Simulation summary

Calculations on the (010) surface of CrMnAs2 [Pmc21] (6.1 Å film) with SevenNet-l3i5 (machine-learned potential) yield a surface energy of 1.61 J/m2.

Calculations on a (100)-oriented GeSc2Se2Te2 surface [Imm2] (8.4 Å slab) with MACE-MPA-0 (machine-learned potential) yield a surface energy of 0.21 J/m2.

Calculations on a (101)-oriented W2B surface [I4/mcm] (9.1 Å slab) with SevenNet-l3i5 (machine-learned potential) yield a surface energy of 3.71 J/m2.

With LDA, we obtain for the (100) surface of Ag2PdSn [Pmmn] (7.0 Å film) a surface energy of 1.08 J/m2.